DFT results

compound, symmetry, case, theory, remark, magnetic moment [μB/atom]
tetragonal NiNbO4, "I41md, tetragonal", "(110) facet, slab thickness = 9.3 Å", DFT-HSE06, -, 0.17
orthorhombic PuI3, "Cmcm, orthorhombic", "2D slab, 1 monolayer", HSE06+D3(BJ), -, 1.25
rhombohedral ErTlSe2, "R-3m, rhombohedral", -, DFT-r2SCAN, -, 0.75
UCuPO, P4/nmm, "(100) surface, 7.4 Å film", LDA+U, -, 0.51
Rh4Co, I4/m, "(110) surface, 4.2 Å film", DFT-r2SCAN, -, 1.51
tetragonal YFe4Si2, "P42/mnm, tetragonal", "(100) facet, slab thickness = 3.5 Å", DFT-HSE06, -, 1.60
CrRh4, -, "(110) film, about 13 Å thick ({210} on the underlying cubic axes), with Cu for the outermost Rh", DFT-r2SCAN, -, 0.38
RbMgMnCl6, C2, -, r2SCAN+rVV10, -, 0.44
FeCo3, I4/mmm, "(100) surface, 8.7 Å film", DFT-r2SCAN, -, 2.12
tetragonal Rh3CoGa4, "P4/mmm, tetragonal", -, DFT-PBEsol, -, 0.05
tetragonal ScHfRuCo, "P4mm, tetragonal", "(110) facet, slab thickness = 4.5 Å", DFT-HSE06, -, 0.52
Ni3Cu2, R-3m, -, optB88-vdW, -, 0.29
perovskite GdCrO3, -, -, DFT-r2SCAN, not the ground state, 2.00
Ba2MnO4, I4/mmm, "(100) surface, 9.8 Å film", DFT-HSE06, not the ground state, 0.50
Sr2FeTaO6, -, "(010) film, about 11 Å thick, with Se for the outermost O", HISS, doubtful: the result may owe much to the strain of another method's geometry, 0.40
orthorhombic TaFeCo2As2, "Pmc21, orthorhombic", -, DFT-PBEsol, -, 0.51
Ti3Au4Al, I4/mmm, "(100) surface, 6.6 Å film", DFT-PBEsol, -, 0.20
orthorhombic Co2Ni3Al3, "Amm2, orthorhombic", -, SOGGA11, -, 0.12
tetragonal PtPd4Ni4, "I4/mmm, tetragonal", "(100) facet, slab thickness = 8.0 Å", DFT-HSE06, -, 0.63
orthorhombic Co2PdCu3Sn2, "Fmmm, orthorhombic", -, DFT-r2SCAN, doubtful, 0.39
RuRh8, -, "(100) film, about 8 Å thick ({110} on the underlying cubic axes), with Co for the outermost Rh", DFT-HSE06, -, 1.09
Mn2Pd3Au6, C2/m, "(001) surface, 9.8 Å film", PBEsol+SOC, -, 0.84
NdP, Fm-3m, -, mTASK, -, 1.50
Pt5Ni4, -, "slab model of the (001) surface, roughly 8 Å in thickness, corresponding to a {210} face of the cubic parent", DFT-HSE06, -, 0.72
orthorhombic EuIrSn2, "Cmcm, orthorhombic", -, DFT-PBEsol, -, 1.71
monoclinic MnGeCl4, "C2/m, monoclinic", "2D slab, 1 monolayer", r2SCAN+rVV10, -, 0.83
ZrMnCu4, F-43m, -, DFT (LDA), -, 0.56
Co3IrAl2Ga2, Pmmm, -, DFT-r2SCAN, -, 0.14
Cr3Co, -, "slab model of the (001) surface, ~8 Å thick ({110} of the parent cubic lattice), outermost Co replaced by Ni", DFT-PBEsol, doubtful, 0.58
cubic CrRuIrGa, "F-43m, cubic", -, OFR2, not the ground state, 0.51
tetragonal MnNi2, "I41/amd, tetragonal", "(001) facet, slab thickness = 21.5 Å", DFT (LDA), -, 1.38
cubic LiBa2RuO6, "Fm-3m, cubic", "(110) facet, slab thickness = 5.6 Å", r2SCAN+D3(BJ)-ATM, -, 0.10